DFT results

An iron dopant on a tantalum site (Fe_Ta) (3-fold site) in Ta4AlC3 MAX phase (Fe doping level: 4.17%) was studied in DFT-PBEsol, where its electronic density of states near the Fermi level (within about 0.4 eV) equals 0.295 states/eV per atom.
Within optB88-vdW, a bromine dopant on a sulfur site (Br_S) (site 3 of 4) in TaReS4 (P-1) (1 out of 24) is found to have an electronic density of states near the Fermi level (within about 0.4 eV) of 0.274 states/eV per atom.
Ag substituting for V in Mg2VO4 (Fd-3m) (1 in 4) was studied in HISS, where its electronic density of states near the Fermi level (within about 0.4 eV) equals 0.000 states/eV per atom and its largest atomic spin magnetic moment equals 0.827 μB.
The neutral oxygen vacancy (V_O) in CaRh3O4 (Pm-3n) (32 atoms per supercell) was studied in TM (remark: doubtful: the average over energy may be far from the value at the Fermi level itself, and can even change the other way), where its electronic density of states near the Fermi level (within about 0.4 eV) equals 0.841 states/eV per atom.
Within DFT (r2SCAN), the neutral yttrium vacancy (V_Y) (4-fold site) in Y4InS2 (P21/m) (28 atoms per supercell) is found to have an electronic density of states near the Fermi level (within about 0.4 eV) of 0.570 states/eV per atom.
Sr4Ca3Au2 (C2/m) was studied in HISS, where its electronic density of states near the Fermi level (within about 0.4 eV) equals 0.729 states/eV per atom.
Within r²SCAN+rVV10, the neutral cobalt vacancy (V_Co) (next to 6 Co, 3 Ni and 3 Pd) in Co3PdNi2 (P-6m2) (54 atoms per supercell) is found to have an electronic density of states near the Fermi level (within about 0.4 eV) of 0.979 states/eV per atom, a spin polarization P close to the Fermi level of -69.74 % and a largest atomic spin magnetic moment of 2.089 μB.
Within v2-sregTM, Au2Ag2Ga (C2/c) is found to have an electronic density of states near the Fermi level (within about 0.4 eV) of 0.298 states/eV per atom.
A cobalt dopant on an arsenic site (Co_As) in Sc4Sb2AsTe (P2/m) (1 out of 4) was studied in DFT (r2SCAN), where its electronic density of states near the Fermi level (within about 0.4 eV) equals 0.324 states/eV per atom.
Within DFT-PBEsol, Mn2IrCo3Ga2 (P-4m2) is found to have an electronic density of states near the Fermi level (within about 0.4 eV) of 0.619 states/eV per atom, a spin polarization P close to the Fermi level of 63.18 % and a largest atomic spin magnetic moment of 2.784 μB.
Within EV93, neutral iron on the gallium site (Fe_Ga) in Mn2FeGaC (P4/mmm) (30 atoms per supercell) is found to have an electronic density of states near the Fermi level (within about 0.4 eV) of 0.774 states/eV per atom, a spin polarization P close to the Fermi level of -17.54 %, a cell spin magnetic moment of 48.18 μB and a largest atomic spin magnetic moment of 3.016 μB.
Nb2MoAl9 (C2/m) was studied in AM05, where its electronic density of states near the Fermi level (within about 0.4 eV) equals 0.277 states/eV per atom, its spin polarization P close to the Fermi level equals 7.50 % and its largest atomic spin magnetic moment equals 0.319 μB.
Within DFT (r2SCAN), Cd5HgO6 (C2/m) (remark: doubtful) is found to have an electronic density of states near the Fermi level (within about 0.4 eV) of 0.244 states/eV per atom.
Within r²SCAN+SOC, a zirconium dopant on a tantalum site (Zr_Ta) in Ta2MoMn (P4/mmm) (1 out of 16) is found to have an electronic density of states near the Fermi level (within about 0.4 eV) of 0.626 states/eV per atom.
A neutral La interstitial in La6SnO12 (R-3) (38-atom cell) was studied in hybrid DFT (HSE06), where its electronic density of states near the Fermi level (within about 0.4 eV) equals 0.641 states/eV per atom.
SrCaMg2Co2Ga4 (P4/mmm) was studied in r²SCAN+rVV10, where its electronic density of states near the Fermi level (within about 0.4 eV) equals 0.304 states/eV per atom, its spin polarization P close to the Fermi level equals 36.03 % and its largest atomic spin magnetic moment equals 0.919 μB.